Simulation summary

formula	theory	remark	result
SiH2N(CH3)2 adsorbed on Si-terminated ZrSi2(021) (axes c < a < b)	rev-vdW-DF2	-	shortest bond from adsorbate Si to surface Si 2.34 Å; shortest bond from adsorbate Si to surface Zr 3.02 Å; shortest bond from adsorbate H to surface Zr 2.19 Å; longest C-N bond length within the adsorbate 1.46 Å; N-Si bond length within the adsorbate 1.72 Å; longest Si-H bond length within the adsorbate 1.55 Å
SiHF adsorbed on Si-terminated C49-TiSi2(021) (axes a < c < b)	rev-vdW-DF2	-	shortest bond from adsorbate Si to surface Si 2.38 Å; F-Si bond length within the adsorbate 1.62 Å; Si-H bond length within the adsorbate 1.50 Å
SiClCH3 adsorbate on the Si termination of HfSi(210) (axis convention b < c < a)	rev-vdW-DF2	some starts fell apart, so it may be short-lived	shortest bond from adsorbate Si to surface Si 2.44 Å; shortest bond from adsorbate Si to surface Hf 2.60 Å; shortest bond from adsorbate Cl to surface Hf 2.57 Å; C-H bond length within the adsorbate 1.10 Å; C-Si bond length within the adsorbate 1.89 Å; Si-Cl bond length within the adsorbate 2.35 Å
surface-bound SiClF on silicon-terminated tetragonal MoSi2(112)	rev-vdW-DF2	-	shortest bond from adsorbate Si to surface Si 2.29 Å; shortest bond from adsorbate Si to surface Mo 2.51 Å; F-Si bond length within the adsorbate 1.62 Å; Si-Cl bond length within the adsorbate 2.09 Å